Computed values

* Na₄WO₅ (space group I4, no. 79): SevenNet-l3i5 (machine-learned potential) elastic stiffness constant C44 33.37 GPa, Poisson's ratio from the Hill-averaged bulk and shear moduli 0.263, polycrystalline longitudinal sound velocity 4.045 km s⁻¹, polycrystalline shear wave velocity 2.296 km s⁻¹, θ_D from the mean sound velocity 320.1 K
* In₄Al₂SbAs₅ (space group P3m1, no. 156): GGA-PBEsol elastic stiffness constant C44 22.27 GPa, Poisson's ratio from the Hill-averaged bulk and shear moduli 0.300, H_V (empirical estimate) 3.950 GPa, polycrystalline longitudinal sound velocity 4.235 km s⁻¹, polycrystalline shear wave velocity 2.265 km s⁻¹, θ_D from the mean sound velocity 249.8 K
* CdAlPTe (space group R3m, no. 160): SevenNet-l3i5 (machine-learned potential) elastic stiffness constant C44 18.20 GPa, Poisson's ratio from the Hill-averaged bulk and shear moduli 0.329, polycrystalline longitudinal sound velocity 4.258 km s⁻¹, polycrystalline shear wave velocity 2.148 km s⁻¹, θ_D from the mean sound velocity 238.8 K
* Pd₁₂InSn₂ (space group I4/m, no. 87): PET-OMAD-S (machine-learned potential) elastic stiffness constant C44 65.34 GPa, Poisson's ratio from the Hill-averaged bulk and shear moduli 0.373, polycrystalline longitudinal sound velocity 4.500 km s⁻¹, polycrystalline shear wave velocity 2.026 km s⁻¹, θ_D from the mean sound velocity 273.4 K
* LiSc4Co2 (space group R-3m), on the lattice of LiSc4Ir2: PET-OMat-S (machine-learned potential) elastic stiffness constant C44 27.64 GPa, Poisson's ratio from the Hill-averaged bulk and shear moduli 0.406, polycrystalline longitudinal sound velocity 4.342 km s⁻¹, polycrystalline shear wave velocity 1.729 km s⁻¹, θ_D from the mean sound velocity 217.4 K
* Mn₂Pt₅Co (space group P3m1, no. 156): SevenNet-l3i5 (machine-learned potential) elastic stiffness constant C44 29.11 GPa, Poisson's ratio from the Hill-averaged bulk and shear moduli 0.376, polycrystalline longitudinal sound velocity 3.039 km s⁻¹, polycrystalline shear wave velocity 1.356 km s⁻¹, θ_D from the mean sound velocity 188.1 K
* Mo₃Rh₂Ni (space group P6̄m2, no. 187): PET-OMat-S (machine-learned potential) elastic stiffness constant C44 94.90 GPa, Poisson's ratio from the Hill-averaged bulk and shear moduli 0.379, polycrystalline longitudinal sound velocity 5.365 km s⁻¹, polycrystalline shear wave velocity 2.369 km s⁻¹, θ_D from the mean sound velocity 327.5 K
* BaCo2Ga2 (space group I4/mmm): PET-OMat-S (machine-learned potential) elastic stiffness constant C44 26.56 GPa, Poisson's ratio from the Hill-averaged bulk and shear moduli 0.246, polycrystalline longitudinal sound velocity 3.587 km s⁻¹, polycrystalline shear wave velocity 2.082 km s⁻¹, θ_D from the mean sound velocity 250.9 K
* Sr3Mg2Ag2Sb4 (space group P-3m1), on the lattice of Sr3Mg2Ag2As4: PET-MAD-S 1.6 (machine-learned potential) elastic stiffness constant C44 45.62 GPa, Poisson's ratio from the Hill-averaged bulk and shear moduli 0.291, polycrystalline longitudinal sound velocity 4.723 km s⁻¹, polycrystalline shear wave velocity 2.564 km s⁻¹, θ_D from the mean sound velocity 291.2 K
* Lu₃PdNi₂ (space group P4/mmm, no. 123): MACE-MPA-0 (machine-learned potential) elastic stiffness constant C44 31.49 GPa, Poisson's ratio from the Hill-averaged bulk and shear moduli 0.329, polycrystalline longitudinal sound velocity 3.600 km s⁻¹, polycrystalline shear wave velocity 1.816 km s⁻¹, θ_D from the mean sound velocity 227.5 K
* Mg₃Y₄Sn (space group R3̄m, no. 166): PET-OMAD-S (machine-learned potential) elastic stiffness constant C44 20.83 GPa, Poisson's ratio from the Hill-averaged bulk and shear moduli 0.293, polycrystalline longitudinal sound velocity 4.163 km s⁻¹, polycrystalline shear wave velocity 2.253 km s⁻¹, θ_D from the mean sound velocity 252.9 K
* Mn2RuAuSb2 (space group P-4m2): MACE-MPA-0 (machine-learned potential) elastic stiffness constant C44 28.70 GPa, Poisson's ratio from the Hill-averaged bulk and shear moduli 0.372, polycrystalline longitudinal sound velocity 3.667 km s⁻¹, polycrystalline shear wave velocity 1.656 km s⁻¹, θ_D from the mean sound velocity 203.2 K
* Sc₂RuIr (space group Fm3̄m, no. 225): r²SCAN elastic stiffness constant C44 69.95 GPa, Poisson's ratio from the Hill-averaged bulk and shear moduli 0.296, polycrystalline longitudinal sound velocity 5.299 km s⁻¹, polycrystalline shear wave velocity 2.852 km s⁻¹, θ_D from the mean sound velocity 373.3 K
* Sc₂ZrPd (space group P4/mmm, no. 123): MACE-MPA-0 (machine-learned potential) elastic stiffness constant C44 42.28 GPa, Poisson's ratio from the Hill-averaged bulk and shear moduli 0.319, polycrystalline longitudinal sound velocity 4.619 km s⁻¹, polycrystalline shear wave velocity 2.382 km s⁻¹, θ_D from the mean sound velocity 289.6 K
* ordered Hg₀.₅Zn₀.₅Se₀.₂₅Te₀.₇₅ (space group P4̄m2, no. 115): Stillinger-Weber (force field) elastic stiffness constant C44 23.80 GPa, Poisson's ratio from the Hill-averaged bulk and shear moduli 0.341, polycrystalline longitudinal sound velocity 3.251 km s⁻¹, polycrystalline shear wave velocity 1.598 km s⁻¹, θ_D from the mean sound velocity 173.2 K
* Ca₂NiCu₃Ga₄ (space group P4̄m2, no. 115): MACE-MPA-0 (machine-learned potential) elastic stiffness constant C44 14.63 GPa, Poisson's ratio from the Hill-averaged bulk and shear moduli 0.371, polycrystalline longitudinal sound velocity 3.919 km s⁻¹, polycrystalline shear wave velocity 1.774 km s⁻¹, θ_D from the mean sound velocity 228.1 K
* NiCo6Ag (space group P4/mmm): EAM (force field) elastic stiffness constant C44 87.45 GPa, Poisson's ratio from the Hill-averaged bulk and shear moduli 0.347, polycrystalline longitudinal sound velocity 5.107 km s⁻¹, polycrystalline shear wave velocity 2.473 km s⁻¹, θ_D from the mean sound velocity 361.5 K
* Bi₄Te₂S (space group R3̄m, no. 166), on the lattice of Sb4Te2S: r2SCAN+D3(BJ) elastic stiffness constant C44 33.83 GPa, Poisson's ratio from the Hill-averaged bulk and shear moduli 0.294
* AuIn₃Sb₂Te₂ (space group P4̄m2, no. 115): r²SCAN elastic stiffness constant C44 24.58 GPa, Poisson's ratio from the Hill-averaged bulk and shear moduli 0.320, polycrystalline longitudinal sound velocity 3.335 km s⁻¹, polycrystalline shear wave velocity 1.716 km s⁻¹, θ_D from the mean sound velocity 176.0 K
* SrPdSb (space group P63/mmc): PET-OMat-S (machine-learned potential) elastic stiffness constant C44 19.68 GPa, Poisson's ratio from the Hill-averaged bulk and shear moduli 0.352, polycrystalline longitudinal sound velocity 3.520 km s⁻¹, polycrystalline shear wave velocity 1.681 km s⁻¹, θ_D from the mean sound velocity 185.7 K
* Ba₂FeNi₃P₈ (space group P4̄m2, no. 115): SevenNet-l3i5 (machine-learned potential) elastic stiffness constant C44 41.09 GPa, Poisson's ratio from the Hill-averaged bulk and shear moduli 0.325, polycrystalline longitudinal sound velocity 5.291 km s⁻¹, polycrystalline shear wave velocity 2.692 km s⁻¹, θ_D from the mean sound velocity 345.0 K
* LuInO₃ (space group R3c, no. 161), on the lattice of LuBiO3: HSE elastic stiffness constant C44 27.57 GPa, Poisson's ratio from the Hill-averaged bulk and shear moduli 0.238, polycrystalline longitudinal sound velocity 3.706 km s⁻¹, polycrystalline shear wave velocity 2.174 km s⁻¹, θ_D from the mean sound velocity 286.2 K
* K₂InH₅ (space group P4/mmm, no. 123): PET-OMat-S (machine-learned potential) elastic stiffness constant C44 6.96 GPa, Poisson's ratio from the Hill-averaged bulk and shear moduli 0.265, polycrystalline longitudinal sound velocity 3.413 km s⁻¹, polycrystalline shear wave velocity 1.929 km s⁻¹, θ_D from the mean sound velocity 242.5 K
* GeSc2S4 (space group I-4m2): PET-OMAD-S (machine-learned potential) elastic stiffness constant C44 29.61 GPa, Poisson's ratio from the Hill-averaged bulk and shear moduli 0.258, polycrystalline longitudinal sound velocity 6.029 km s⁻¹, polycrystalline shear wave velocity 3.441 km s⁻¹, θ_D from the mean sound velocity 420.0 K
* SrLaRu₂Pb₂ (space group P4mm, no. 99): HSE elastic stiffness constant C44 14.01 GPa, Poisson's ratio from the Hill-averaged bulk and shear moduli 0.284, polycrystalline longitudinal sound velocity 3.241 km s⁻¹, polycrystalline shear wave velocity 1.781 km s⁻¹, θ_D from the mean sound velocity 198.3 K
* ZrNb₂WC₄ (space group R3m, no. 160): PET-OMAD-S (machine-learned potential) elastic stiffness constant C44 184.5 GPa, Poisson's ratio from the Hill-averaged bulk and shear moduli 0.275, polycrystalline longitudinal sound velocity 7.066 km s⁻¹, polycrystalline shear wave velocity 3.935 km s⁻¹, θ_D from the mean sound velocity 583.6 K
* Mn₅C₃ (space group I4/mcm, no. 140), on the lattice of Mn5B3: GGA-PBEsol (remark: doubtful: a control may not isolate what it is meant to, or may not be quite as described) elastic stiffness constant C44 77.98 GPa, largest single-site spin moment (m_max) 1.425 μ_B
* ZrFeSi (space group P4/nmm, no. 129), on the lattice of LuFeSi: MACE-MPA-0 (machine-learned potential) elastic stiffness constant C44 57.12 GPa, Poisson's ratio from the Hill-averaged bulk and shear moduli 0.231, polycrystalline longitudinal sound velocity 4.950 km s⁻¹, polycrystalline shear wave velocity 2.928 km s⁻¹, θ_D from the mean sound velocity 376.1 K
* HgCd₅S₂Te₄ (space group P3m1, no. 156): PET-OMat-S (machine-learned potential) elastic stiffness constant C44 11.86 GPa, Poisson's ratio from the Hill-averaged bulk and shear moduli 0.342, polycrystalline longitudinal sound velocity 3.171 km s⁻¹, polycrystalline shear wave velocity 1.554 km s⁻¹, θ_D from the mean sound velocity 162.2 K
* LaKSeTe (space group R3m, no. 160), on the lattice of LaTlSeTe: PET-OMat-S (machine-learned potential) elastic stiffness constant C44 17.46 GPa, Poisson's ratio from the Hill-averaged bulk and shear moduli 0.258, polycrystalline longitudinal sound velocity 3.416 km s⁻¹, polycrystalline shear wave velocity 1.951 km s⁻¹, θ_D from the mean sound velocity 196.2 K
* TaCo₄Ti₅ (space group P4/mmm, no. 123): SevenNet-0 (machine-learned potential) (remark: doubtful: it relaxed to a cell whose proportions differ from the given one's by over 8%) elastic stiffness constant C44 36.01 GPa, Poisson's ratio from the Hill-averaged bulk and shear moduli 0.430, polycrystalline longitudinal sound velocity 5.294 km s⁻¹, polycrystalline shear wave velocity 1.849 km s⁻¹, θ_D from the mean sound velocity 258.9 K
* Hf₂GaN (space group R3̄m, no. 166): MACE-MPA-0 (machine-learned potential) elastic stiffness constant C44 58.35 GPa, Poisson's ratio from the Hill-averaged bulk and shear moduli 0.314, polycrystalline longitudinal sound velocity 4.353 km s⁻¹, polycrystalline shear wave velocity 2.265 km s⁻¹, θ_D from the mean sound velocity 303.0 K